VTl₂RbI₆ (R3, rhombohedral)
functional: r2SCAN+U+rVV10
calculated band-gap energy: 0.97 eV